crystal & symmetry & system & method & remark & normal Hall coefficient at 295 K (low field along a, negative for n-type conduction) [×10⁻¹⁰ m³/C] & low-field ordinary Hall coefficient R$_H$ at 295 K for B ∥ c [×10⁻¹⁰ m³/C] & ordinary R$_H$ at 295 K (low-field limit, directional average, negative if electron-like) [×10⁻¹⁰ m³/C] \\
\hline
EuGe2-type CaSi$_2$ & No. 164 & r2SCAN-relaxed structure & LAK + Boltzmann transport with a constant relaxation time & the same calculation in r2SCAN missed its lab check on Hall coefficients for a constant mean free path; the mean Hall coefficient's sign depends on the scattering that is assumed & 1.43 & -11.4 & -2.85 \\
Zn$_{12}$Sc & No. 139 & r2SCAN-relaxed structure & LAK + Boltzmann transport with a constant mean free path & the same calculation in r2SCAN missed its lab check; the mean Hall coefficient's sign depends on the scattering that is assumed & -0.979 & 4.25 & 0.766 \\